| formula | space group | method | volume per atom [Å³ per atom] |
|---|---|---|---|
| Sn₃SbAs₂ | I4/mmm | r2SCAN+rVV10 | 25.2 |
| PdBe₃Te₄ | P4₂/mmc | r2SCAN+rVV10 | 23.4 |